Compound & Theory & Remark & ΔE$_{ads}$ (negative for stable adsorption) [eV] & E$_{f}$ [HI(g)/SiH$_{4}$(g)/H$_{2}$(g) reference] [eV] \\
\hline
SiI$_{2}$ surface species on NiSi(010) with Ni and Si in the outermost layer (axis lengths b < a < c) & rev-vdW-DF2 & this method missed its lab check & -3.12 & -3.21 \\